Computed values

monoclinic KNaYScTe₄ (space group P2/m) by r2SCAN+D3(BJ) (remark: doubtful) -> mean electronic relative permittivity 6.835, long-wavelength refractive index (mean over directions) 2.614
rhombohedral V₃MoO₆ (space group R3) by PET-OMat-S (machine-learned potential) -> volume 11.2 Å³/atom
monoclinic ScHfP₂ (space group C2/m) by MACE-MPA-0 (machine-learned potential) -> volume 18.0 Å³/atom
hexagonal SrBaNI (space group P6̄m2) by GGA-PBEsol -> formation energy -1.23 eV/atom